At the DFT-HSE06 level, a random solid solution of Mg₀.₇₃₃Ca₀.₂₆₇CN₂ in R3̄m shows an Eg to the CB edge at Γ of 5.18 eV and an energy gap Eg from the VBM to the CB valley at k ≈ (0.46, 0, 0.84) of 5.27 eV.
According to DFT-HSE06, a random solid solution of Sb₂S₂.₆₈₈Se₀.₃₁₂ in Pnma has a bandgap to the lowest conduction state at the zone-edge wave vector (0.5, 0, 0) of 2.00 eV and an energy gap Eg from the VBM to the CB valley at k ≈ (0.04, 0.28, 0.01) of 2.06 eV.
According to DFT-HSE06, a random solid solution of La₀.₈₇₅Y₀.₁₂₅VO₄ in I4₁/amd has an energy gap Eg from the VBM to the CB valley at k ≈ (0, 0, 0.19) of 4.70 eV.